compound	symmetry	system	theory	remark	result
Cu₃GeS₄(110) surface	I4̄2m	-	r2SCAN+rVV10	-	surface energy 0.75 J/m2
CrMnSi4	P6222	double counting: fixed, bands: r2scan, kelvin: 600	r2SCAN+DMFT at 600 K with a fixed double counting	with mostly assumed scattering	paramagnet's electronic thermal conductivity at 600 K by DMFT 8.6 W/(m K)
MgPd5S	P4/mmm	-	r²SCAN	-	bulk modulus 149 GPa
Nb₃V₅O₂₀	P1	-	r2SCAN+U	-	electronic permittivity 4.96; lowest optical vibration 46 cm⁻¹; highest vibration at Γ, with the longitudinal shift 1044 cm⁻¹; largest principal refractive index 2.28; largest principal Born charge of V 9.80 e
K4(O2)Br2	I4/mmm	-	HSE	-	calculated band gap 2.99 eV
CuGaTeSe	Pmm2	-	r²SCAN	-	density 5.76 g/cm³; energy above competing phases 34 meV/atom; cohesive energy 3.31 eV/atom
LiAuGa₂Te₄	I4̄2m	temperature: 600, bands: hse06, doping: 19	Boltzmann transport at a constant relaxation time (r2SCAN's bands fitted to HSE06's, with spin-orbit coupling)	-	Seebeck coefficient with 10¹⁹ electrons per cm³ at 600 K from the bands alone -279 μV/K; conductivity mass with 10¹⁹ electrons per cm³ at 600 K 0.22 mₑ; complexity factor with 10¹⁹ electrons per cm³ at 600 K 2.7; peak power factor with electrons at 600 K for 10 fs 15.5 μW/(cm K²); peak power factor with electrons at 600 K for 10 fs along the best axis 17.1 μW/(cm K²); ratio of the best axis's peak power factor with electrons at 600 K to the worst axis's at that doping 1.4
BaSiI	I-42m	-	r²SCAN	-	density 4.02 g/cm³; cohesive energy 3.88 eV/atom
Sn₃P₄	P4̄3m	temperature: 300	r2SCAN+rVV10	-	lattice thermal conductivity along c at 300 K by the Boltzmann equation in r2SCAN 16.32 W/(m K)
Pb4Te3S	R-3m	temperature: 600, bands: hse06, carriers: holes, doping: 19	r2SCAN's bands fitted to HSE06's (with spin-orbit coupling)	-	band gap of the bands used, in HSE06 with spin-orbit coupling 0.18 eV
Ga₃Mo₂Se₇	P6̄	-	r²SCAN	-	electronic permittivity by r2SCAN 8.93
Sr2PtCuSb2	P-6m2	-	r²SCAN	-	phonon-limited resistivity at 300 K 32.3 μΩ cm